{"compound": "In₃Al₂P₅", "space_group": "Imm2", "system": "neutral copper in an interstitial position (Cuᵢ), supercell size: 30 atoms, reference: pure elements", "method": "PBEsol", "formation energy [eV]": 1.77}
{"compound": "RbZn₄As₃", "space_group": "P4/mmm", "system": "neutral arsenic-on-zinc antisite (AsZn), supercell size: 32 atoms, reference: pure elements", "method": "MS2", "remark": "doubtful: it includes the strain energy of another functional's geometry", "formation energy [eV]": 1.65}
{"compound": "NbPtSSe₃", "space_group": "P3m1", "system": "neutral selenium-on-sulfur antisite (SeS), supercell size: 24 atoms, reference: pure elements", "method": "PBE+D3(BJ)", "formation energy [eV]": 0.38}
{"compound": "Ge3Si", "space_group": "Cm", "system": "neutral Si vacancy (site 1 of 3), 36-atom cell, Ge-rich", "method": "LDA", "remark": "doubtful: it includes the strain energy of another functional's geometry", "formation energy [eV]": 2.38}
{"compound": "Hf2GeSiO8", "space_group": "I-4", "system": "neutral Hf vacancy (site 2 of 2), 24-atom cell, from the pure elements", "method": "MACE-MPA-0 (machine-learned potential)", "formation energy [eV]": 16.75}
{"compound": "NbWS4", "space_group": "P-6m2", "system": "neutral Nb-on-W antisite, 24-atom cell, from the pure elements", "method": "vdW-DF-cx", "remark": "doubtful: it includes the strain energy of another functional's geometry", "formation energy [eV]": -0.76}
{"compound": "NbSi2", "space_group": "P3212", "system": "neutral N interstitial, 27-atom cell, Nb-rich", "method": "r2SCAN", "remark": "doubtful: it includes the strain energy of another functional's geometry", "formation energy [eV]": 1.32}
{"compound": "Sr₃ZrTi₂O₉", "space_group": "P3̄m1", "system": "neutral missing titanium atom (VTi), supercell size: 30 atoms, reference: pure elements", "method": "LDA", "formation energy [eV]": 16.79}